DFT results

MACE-MPA-0 (machine-learned potential) gives YRu3AlSn (P63/mmc) a volume per atom of 18 Å3/atom.